DFT results

formula; case; theory; remark; core-level Ta 4f7/2 binding energy (from the Fermi level, calibrated to one measured line) [eV]; core-level Ta 4f7/2 binding-energy shift (relative to the substrate's own line) [eV]; initial-state part of the Ta 4f7/2 shift (relative to the substrate's own line) [eV]; final-state (screening) part of the Ta 4f7/2 shift (relative to the substrate's own line) [eV]
bare Ta(110); "surface Ta atom (bonded to 10 Ta, and to O of the adsorbate; level with the adsorbate-free surface's top heavy atom; one of 2 alike) beside intact adsorbed acetic acid, coverage 0.81 per nm²"; r2SCAN ΔSCF on r2SCAN+rVV10 geometries; at best metastable, as a reacted form is lower; 22.25; 0.68; 0.80; -0.12